Simulation summary

PET-OMat-S (machine-learned potential) run on MgNiZn10 in No. 44 (remark: without LO-TO splitting) finished: top optical phonon = 281 cm-1
PET-OMat-S (machine-learned potential) run on L12 AlCo3, (001) biaxial strain, ε = -1.5% finished: energy relative to the unstrained cell = 1.565 meV/atom, mean in-plane stress, positive in tension = -1.593 GPa
r2SCAN run on RuNi3Cu3 in No. 107 finished: net moment = 0.33 μB/atom
r2SCAN run on CuGeSiP3 in No. 8, (100) biaxial strain, ε = -2.25% finished: density of states within about 0.4 eV of the Fermi level = 0.157 states/eV per atom, energy relative to the unstrained cell = 12.44 meV/atom, mean in-plane stress, positive in tension = -4.792 GPa
r²SCAN+D3(BJ) run on HfTaSnTe6 in No. 156, uniaxial strain ∥ [11-20]: +2% finished: lattice constant a = 3.934 Å, lattice constant c = 20.21 Å, density = 7.529 g/cm³, mean distance to the nearest neighbour = 2.867 Å, shortest distance from Te to its first shell of neighbours = 2.828 Å, longest distance from Te to its first shell of neighbours = 2.915 Å
Stillinger-Weber (force field) run on Cd7HgSeTe7 in R3m (remark: without LO-TO splitting) finished: top optical phonon = 232 cm-1
PBEsol run on GaBN2 in No. 115 finished: elastic constant C13 = 176.2 GPa, elastic constant C33 = 503.0 GPa, elastic constant C44 = 214.7 GPa, Poisson's ratio (Hill average) = 0.223, Vickers hardness (empirical estimate) = 27.09 GPa, longitudinal speed of sound in a polycrystal = 9.666 km/s
r2SCAN run on beta-Nb2C in No. 162, uniaxial strain ∥ [11-20]: -1% finished: lattice constant c = 4.958 Å, density = 7.836 g/cm³, mean distance to the nearest neighbour = 2.178 Å, shortest distance from Nb to its first shell of neighbours = 2.174 Å, longest distance from Nb to its first shell of neighbours = 2.212 Å, mean transverse strain = 0.300 %; vs expt.: unstrained Nb2C (Fe2N type, P63/mmc): density = 7800 kg/m³; unstrained Nb2C (hexagonal, P-31m): a = 5.417, c = 4.972 Å
PBEsol+DMFT run on CoIr2Pd3 in No. 155, lattice fixed to that of CoNi2Pd3 finished: theoretical band gap = 0.00 eV
r2SCAN run on TaCoSi in No. 216 finished: shear modulus (Hill average) = 124.8 GPa, Young's modulus (Hill average) = 314.9 GPa, energy relative to the Pnma structure = 62.18 meV/atom, Poisson's ratio (Hill average) = 0.261, longitudinal speed of sound in a polycrystal = 6.163 km/s
AM05 run on MgLaPt2Al2 in No. 164 (remark: doubtful: it includes the strain energy of another functional's geometry) finished: energy of formation = -0.87 eV/atom
HSE06+D3 run on C16H8F6O6S2 in No. 2, external pressure of 6 GPa finished: longest distance from H to its first shell of neighbours = 1.077 Å, change in volume = -19.88 %